Simulation summary

* a single Cu adatom on Ru(0001) under 1.5% of biaxial compression: transition-state theory on RPBE with r2SCAN+rVV10's prefactor (remark: not checked against measurements; only a scale, as the barrier is under 3 kT) k_hop per path along the easiest direction (T = 100 °C) 1.1e+11 s⁻¹, k_hop per path along the easiest direction (T = 250 °C) 2.4e+11 s⁻¹, k_hop per path along the easiest direction (T = 400 °C) 3.9e+11 s⁻¹
* a single Ru adatom on Cu(110) under 1.5% of biaxial tension: transition-state theory on PBEsol with r2SCAN+rVV10's prefactor (remark: not checked against measurements; the adatom is metastable, as it's lower once it enters or rearranges the surface) k_hop per path along the easiest direction (T = 25 °C) 130000 s⁻¹, k_hop per path along the easiest direction (T = 100 °C) 3.9e+06 s⁻¹, k_hop per path along the easiest direction (T = 250 °C) 1.8e+08 s⁻¹, k_hop per path along the easiest direction (T = 400 °C) 1.5e+09 s⁻¹